MACE-MPA-0 (machine-learned potential) run on monoclinic ordered Cs2Te2.5Se0.5 in #8 (remark: doubtful: it relaxed to a cell whose proportions differ from the given one's by over 8%) finished: Voigt–Reuss–Hill shear modulus = 5.02 GPa, VRH-averaged elastic modulus E = 12.82 GPa, maximum zone-centre vibrational frequency of the computational cell = 198.7 cm⁻¹, alloy formation enthalpy from the Cc parent compounds Cs2Te3 and Cs2Se3 = 12.32 meV/atom, VRH Poisson's ratio = 0.277, longitudinal wave speed cL in a polycrystal = 1.951 km/s
EAM (force field) run on Cu3Au-type Ag3Au finished: Voigt–Reuss–Hill shear modulus = 34.33 GPa, VRH-averaged elastic modulus E = 93.51 GPa, maximum zone-centre vibrational frequency of the computational cell = 171.9 cm⁻¹, ΔE_mix vs. Fm-3m Ag and Fm-3m Au = 10.36 meV/atom, VRH Poisson's ratio = 0.362, longitudinal wave speed cL in a polycrystal = 3.514 km/s
SevenNet-0 (machine-learned potential) run on monoclinic Zn2CdGa2GeO8 in #8 finished: Voigt–Reuss–Hill shear modulus = 36.02 GPa, VRH-averaged elastic modulus E = 99.94 GPa, maximum zone-centre vibrational frequency of the computational cell = 666.2 cm⁻¹, alloy formation enthalpy from the Cm parent compounds Cd3Ga2GeO8 and Zn3Ga2GeO8 = 18.75 meV/atom, VRH Poisson's ratio = 0.387, longitudinal wave speed cL in a polycrystal = 5.750 km/s
SevenNet-l3i5 (machine-learned potential) run on orthorhombic TaVN2 in #44 finished: Voigt–Reuss–Hill shear modulus = 114.7 GPa, VRH-averaged elastic modulus E = 300.8 GPa, VRH Poisson's ratio = 0.311, longitudinal wave speed cL in a polycrystal = 6.209 km/s, aggregate shear-wave velocity VS = 3.250 km/s, θD from elastic constants = 503.4 K